Calculated properties

Compound & System & Theory & Remark & Eigenvalue of A(³¹P) closest to zero [MHz] & ³¹P hyperfine parameter A$_{yy}$ (principal value of intermediate magnitude) [MHz] & Strongest principal phosphorus-31 hyperfine coupling [MHz] \\
\hline
InP (indium monophosphide) & In antisite on the P site, charge -1, spin 1/2, about Cs symmetry, nucleus: P with 4 In at 2.54 to 2.57 Å, 4.32 Å from the atom with the most spin & HSE & the isotropic part lacks core polarization & 31.0 & 33.0 & 72.1 \\